| Formula | System | Theory | min. Mg-Mo interatomic distance, d_min [angstrom] | q_Bader(Mg solute) [e] | GB expansion along the plane normal, referenced to the clean GB [angstrom] |
|---|---|---|---|---|---|
| Mg at the symmetric Σ3 (111)[1-10] tilt GB in body-centered cubic Mo | sitting substitutionally on Mo positions, solute excess counted as 1.45 solute atoms per nm² | DFT (r2SCAN) | 2.88 | 1.55 | 0.06 |